r²SCAN gives an O atom (neighbours Zn at 1.92 Å (which has 4 O), Zn at 1.94 Å (4 O), Zn at 1.96 Å (4 O), Zn at 2.02 Å (4 O)) in non-crystalline In-Zn oxide of metal composition In:Zn = 1:5 (sample 2, generated by quenching, no defect introduced) (remark: not checked against measurements; a learned potential made the glass) an initial-state O 1s binding-energy shift (relative to its element's mean in the defect-free film) of 0.07 eV.
transition-state theory on r2SCAN-D4//PBE0-D3(BJ) predicts that the gas-phase reaction InCl2(StBu) → InCl2(SH) + Me2C=CH2 (remark: not checked against measurements) has a log10 of the high-pressure rate constant in s⁻¹ (200 °C) of -5.1, a log10 of the high-pressure rate constant in s⁻¹ (300 °C) of -1.7 and a log10 of the high-pressure rate constant in s⁻¹ (400 °C) of 0.8.
r2SCAN + T-matrix and Boltzmann transport predicts that Y_Ga in zinc-blende gallium phosphide (charge q = 0, n_def = 1×10²⁰ cm⁻³) (remark: this method missed its lab check) has a lattice thermal conductivity at 200 K of 47.4 W/(m K), a lattice thermal conductivity at 400 K of 26.1 W/(m K) and a lattice thermal conductivity at 600 K of 18.6 W/(m K).
RPBE gives bulk diffusion of Ge in fcc Al (remark: the same calculation in r2SCAN missed its lab check) an energy of the substitutional Ge above the most stable state of Ge there of 0.00 eV and an energy of the pair of substitutional Ge and a vacancy on Al sites above the most stable state of Ge there of 0.53 eV.
r2SCAN + T-matrix and Boltzmann transport predicts that Mn_Ga in wurtzite gallium nitride (neutral defect with 4 unpaired electrons, directionally averaged) (remark: this method missed its lab check; leaves out scattering by the defect's spin or reorientation) has a lattice thermal conductivity at 300 K (1e17 defects/cm³) of 240 W/(m K), a lattice thermal conductivity at 300 K (1e18 defects/cm³) of 237 W/(m K), a lattice thermal conductivity at 300 K (1e19 defects/cm³) of 215 W/(m K), a lattice thermal conductivity at 300 K (1e20 defects/cm³) of 127 W/(m K) and a lattice thermal conductivity at 300 K (1e21 defects/cm³) of 40.9 W/(m K).
PBEsol on r2SCAN+rVV10 geometries gives a (101) superlattice of rutile TiO2 and SiO2 (1 and 1 cation planes in turn, stress-free, space group P21, the ideal rutile cell's axes) (remark: not checked against measurements) a mean Born effective charge of O along a of -2.47 e, a mean Born effective charge of O along b of -2.48 e and a mean Born effective charge of O along c of -2.81 e.
r2SCAN + harmonic transition-state theory gives a Si dangling bond back-bonded to three O atoms near the interface of SiO2 on the polar (0001) and (000-1) faces of 4H-SiC (4.6 Å into the amorphous SiO2 from interface 1, the Si face, (0001), of 4H-SiC against SiO2, total charge 0, reaction: Si-F + H2O → Si-OH + HF) (remark: one path at one site in one model; a higher saddle may be missing; only H's modes are counted, with one too many at the saddle; no tunnelling; not checked against measurements) a kinetic isotope effect on the forward rate, hydrogen over deuterium (at 125 °C) of 1.0, a kinetic isotope effect on the forward rate, hydrogen over deuterium (at 400 °C) of 1.0, a kinetic isotope effect on the reverse rate, hydrogen over deuterium (at 125 °C) of 0.8 and a kinetic isotope effect on the reverse rate, hydrogen over deuterium (at 400 °C) of 0.9.
r2SCAN+rVV10 predicts that the reaction Mo(CO)6 → Mo(CO)5* + CO at a full inhibitor layer of HCOOH (bound by HCOOH + OH* → CHO2* + H2O; 4.1 per nm²) on amorphous SiO2 with 4.1 OH per nm² (1.45 nm² cell) (remark: an unconfirmed saddle; one patch of a glass that a learned potential made; the slab has a lower form) has a Bader charge of the reacting O atom at the transition state of -1.68 e, a Bader charge of the reacting Mo atom at the transition state of 1.41 e and a Bader charge of the reacting C atom at the transition state of 1.17 e.
r²SCAN gives Ca_i in wurtzite aluminum nitride (space group P63mc) (at the energy minimum of the migration path) (remark: not checked against measurements) a relaxation volume (charge +2, Fermi level at the valence band top) of 19.9 Å³ and a relaxation volume (charge +2, Fermi level at the conduction band bottom) of 33.3 Å³.
LAK on r2SCAN geometries gives an In atom (bonded to 5 O at 2.04 to 2.32 Å) in am-InGaZnO4 (sample 1, generated by quenching, no defect introduced) (remark: such values missed their lab check, which had only other elements; a learned potential made the glass) a quadrupole coupling C_Q of ¹¹⁵In of 267 MHz.
r²SCAN predicts that polar orthorhombic (Pca21) Hf0.5Zr0.5O2 with Mg on 3.12% of the cation sites and compensating vacancies on 1.56% of the O sites ((001) film at 0% biaxial strain, one quasi-random Zr16Hf15MgO63 cell) (remark: not checked against measurements) has a mean static permittivity (at fixed strain) of 23.5, a static permittivity normal to the film (at fixed strain) of 25.3, a mean optical permittivity of 4.80, a static permittivity along the long axis a (at fixed strain) of 20.3, a static permittivity along b (at fixed strain) of 25.1 and a static permittivity along the polar axis c (at fixed strain) of 25.3.
r2SCAN+rVV10 with PBEsol's Born charges and ε∞ predicts that Ba-alloyed SrTiO3 perovskite with 4 Ba on the Sr sublattice per 8 formula units (one quasi-random cell, (001) film at +1% biaxial strain, space group Ama2, pseudocubic axes a ≤ b, single domain at 0 K and fixed strain) (remark: this method missed its lab check; for one orientation of the dopants; the cell is polar, so this may be a frozen ferroelectric's response; omits the quantum motion that keeps real SrTiO3 non-polar) has a permittivity between fields of ±1 MV/cm (normal to the film) of 163, a polarization induced by 1 MV/cm (normal to the film) of 14.37 μC/cm² and an energy density stored at 1 MV/cm (normal to the film) of 5.55 J/cm³.
PBEsol on HSE06 geometries gives interstitial Hf in monoclinic HfO2 (space group P21/c) (charge +3, spin 1/2, about C1 symmetry, nucleus: Hf with 7 O at 2.02 to 2.38 Å and 1 Hf at 2.56 Å, part of the defect and with the most spin) a net spin on the atom (in its Voronoi cell) of 0.315 electrons.
HSE06 ΔSCF on r2SCAN geometries gives the (O_i–B_C) defect complex in 4H-silicon carbide (4H polytype, charge +1, on the C site with 4 Si at 1.89 Å, atom: O with 1 B at 1.38 Å and 2 Si at 1.75 to 1.76 Å, part of the defect) (remark: such values missed their lab check) a core-level O 1s binding-energy shift (relative to O on C's site at charge +2) of -0.65 eV.
HSE06 on r2SCAN geometries gives a Ga atom (neighbours O at 1.85, 1.86, 1.91 and 1.92 Å; nearest metal Ga at 3.18 Å; 2.85 Å from the defect) at an O vacancy (charge +2; the missing O was bonded to 2 Ga and 1 Zn; nearest metals Ga at 2.0 Å, Zn at 2.4 Å, Ga at 2.9 Å, Ga at 3.0 Å and Ga at 3.1 Å) in amorphous Ga-Zn oxide (Ga:Zn = 5:1) (remark: such values missed their lab check; a learned potential made the glass; includes a lasting rearrangement of the glass) a quadrupole coupling C_Q of ⁷¹Ga of 28.5 MHz and a field-gradient asymmetry η of 0.17.
r²SCAN predicts that the (1 1 0) fault in CsCl-type IrAl whose displacement vector moved from the antiphase value 1/2[1 -1 1] to roughly [0.67 -0.67 0.5] (remark: not checked against measurements; it slid to another displacement vector as it relaxed) has an antiphase boundary energy of 0.579 J/m².
TASK gives LuPdIn (space group P-62m) (remark: not checked against measurements) a product ρλ of resistivity and mean free path (constant mean free path, along a) of 24.2 ×10⁻¹⁶ Ω m², a product ρλ of resistivity and mean free path (constant mean free path, along c) of 9.12 ×10⁻¹⁶ Ω m² and a product ρλ of resistivity and mean free path (constant mean free path, averaged over directions) of 15.6 ×10⁻¹⁶ Ω m².
rev-vdW-DF2 predicts that the reaction C2H5* → CH3CH* + H* on Al/Co-terminated CoAl(110) (remark: not checked against measurements) has a reaction energy (each species adsorbed separately) of -0.45 eV.
transition-state theory on optB88-vdW//r2SCAN+rVV10 gives the reaction O-H* + MoO2Cl2 → O-MoO2Cl* + HCl at a full inhibitor layer of bis(dimethylamino)dimethylsilane (bound by SiMe2(NMe2)2 + H* → SiC4H12N* + C2H7N; 3.1 per nm²) on a-Ta2O5 (4.7 OH/nm²) (1.27 nm² surface unit cell, gas-phase pressure of 10 Pa) (remark: not checked against measurements; an unconfirmed saddle; one patch of a glass that a learned potential made; the separated products may be too high; the slab has a lower form; with estimated vibrations) a log10 of the net rate per site in s⁻¹, ignoring competing reactions (250 °C) of -6.0, a log10 of the net rate per site in s⁻¹, ignoring competing reactions (400 °C) of -4.9 and a log10 of the net rate per site in s⁻¹, ignoring competing reactions (550 °C) of -4.1.
DD-RSH-CAM predicts that Zr_Y in YAG garnet (remark: less sure for a partly filled d or f shell; the carriers may be the host's own; a charge may not be stable; the host's gap may be too wide; this method missed its lab check) has a transition level above valence band (0/-1) of 7.56 eV and a transition level below conduction band (0/-1) of 0.53 eV.
LAK on r2SCAN geometries gives a Zn atom (bonded to 4 O; 3.76 Å from the defect) at an O vacancy holding one H (charge +1; as H on metal; the missing O was bonded to 4 Zn; nearest metals Zn at 1.8 Å, Zn at 1.9 Å, Zn at 1.9 Å, Zn at 2.7 Å and Ga at 3.8 Å) in non-crystalline Ga-Zn oxide of metal composition Ga:Zn = 1:5 (remark: such values missed their lab check; a learned potential made the glass; the sign means little, as η is near 1) a quadrupole coupling C_Q of ⁶⁷Zn of -24.7 MHz.
PBE0-D3(BJ) gives the gas-phase reaction TiPh(OMe)3 → Ti(OMe)3 + Ph (remark: not checked against measurements) a bond dissociation enthalpy at 298 K of 271.2 kJ/mol and a reaction entropy at 298 K and 1 bar of 202 J/(mol K).
rev-vdW-DF2 predicts that the CH2CCHCH adsorbate on Ir(111) has a net Bader charge on the adsorbate of -0.41 e, a work function change on adsorption (one adsorbate per 1.03 nm²) of -0.77 eV and a highest harmonic wavenumber of the adsorbate of 3040 cm-1.
r2SCAN+rVV10 gives a free-standing (10-10) film of 9 cation layers cut from α (corundum, R-3c) Al2O3 (indexed on a 4.8 × 4.8 × 13.0 Å cell, bare) (remark: not checked against measurements) a mean cation Bader charge in cation layer 1 (counted from the surface, mean of both faces) of 2.49 e, a mean cation Bader charge in cation layer 2 (counted from the surface, mean of both faces) of 2.51 e, a mean cation Bader charge in cation layer 3 (counted from the surface, mean of both faces) of 2.51 e, a mean cation Bader charge in cation layer 4 (counted from the surface, mean of both faces) of 2.52 e and a mean cation Bader charge in cation layer 5 (counted from the surface, mean of both faces) of 2.52 e.
transition-state theory on r2SCAN+rVV10 gives MoO2Cl2 adsorbed on a full inhibitor layer of HCOOH (bound by HCOOH + NH2* → CHO2* + NH3; 4.3 per nm²) on amorphous Si3N4 with surface densities of 4.3 NH2 and 4.3 NH per nm² (supercell area of 1.16 nm²) (remark: not checked against measurements; one patch of a glass that a learned potential made; the slab has a lower form; with estimated vibrations) a Arrhenius activation energy of molecular desorption (400 °C) of 0.84 eV, a log10 of the prefactor of molecular desorption in s⁻¹ (400 °C) of 17.3, a log10 of the rate constant of molecular desorption in s⁻¹ (250 °C) of 9.2, a log10 of the rate constant of molecular desorption in s⁻¹ (400 °C) of 11.0 and a log10 of the rate constant of molecular desorption in s⁻¹ (550 °C) of 12.1.
HSE06 on r2SCAN geometries predicts that a Zn atom (bonded to 4 O at 1.94 to 1.99 Å) in amorphous In-Zn oxide (In:Zn = 1:3) (defect-free, quenched sample 3) (remark: such values missed their lab check; a learned potential made the glass; the sign means little, as η is near 1) has a quadrupole coupling C_Q of ⁶⁷Zn of 14.4 MHz.
HSE06+D3(BJ)//r2SCAN+rVV10 predicts that a 2-atom silver nucleus on the surface of monolayer WS2 (putative global minimum, unreacted with the surface) (remark: the same calculation in r2SCAN+rVV10 missed its lab check) has a binding energy per atom against isolated adatoms (positive if bound) of 0.57 eV, an energy to detach one atom as an isolated adatom of 1.14 eV and a binding energy per atom against free atoms (positive if bound) of 1.28 eV.
rev-vdW-DF2 predicts that CHOH* → HCO* + H* on Mo(110) (remark: not checked against measurements) has a reaction energy (each species adsorbed separately) of -1.48 eV.
CCSD(T)//PBE0-D3(BJ) gives the gas-phase reaction GeMe3(OSiMe3) → GeMe3 + OSiMe3 (remark: not checked against measurements) a bond dissociation enthalpy at 298 K of 476.3 kJ/mol.
LAK on r2SCAN geometries gives an H atom (of a hydroxyl; nearest O at 0.984 and 1.81 Å; its O has Zn at 1.93 Å (which has 4 O), Zn at 2.05 Å (5 O), Zn at 2.06 Å (4 O)) at interstitial H (charge +1; as a hydroxyl; nearest metals Zn at 2.3 Å, Zn at 2.6 Å, Zn at 2.6 Å, In at 2.7 Å and In at 2.8 Å) in amorphous In-Ga-Zn oxide (In:Ga:Zn = 1:1:2) (remark: such values missed their lab check, which had only other elements; a learned potential made the glass) a quadrupole coupling C_Q of ²H of 0.232 MHz and a field-gradient asymmetry η of 0.02.
LAK gives F on O's site in a stack of amorphous HfO2 between Ti3AlC(001) electrodes (1.8 Å from the electrode's outer plane at interface 1, at a site bonded to 1 Al + 2 Hf, 7.2×10¹³ per cm²) (remark: one site in one model; includes a wider rearrangement of the stack; only its sign was checked against measurements) a shift of the electron barrier (positive if the effective work function rises) of -0.06 eV.
HISS predicts that interstitial H in amorphous In-Ga-Zn oxide (In:Ga:Zn = 3:1:2) (168-atom sample no. 5) (remark: a learned potential made the glass; the activation energy is too high, to judge by measurements) has a long-range migration barrier from the deepest site (charge +1) of 1.33 eV.